{"formula": "Ta6FeAlGa", "sg": "P-6, #174", "case": "[0001] axis strained uniaxially by +1%", "xc": "BEEF-vdW", "calculated band gap [eV]": 0.00}
{"formula": "ordered In0.5Ga0.5Se", "sg": "P4/mmm, #123", "xc": "HSE", "calculated band gap [eV]": 0.00}